With DFT (r2SCAN), we obtain for Pt₂Ti₂S₅O₃ (Cm) an average distance from O to its 3 nearest neighbors of 2.121 Å and an average distance from S to its 3 nearest neighbors of 2.416 Å.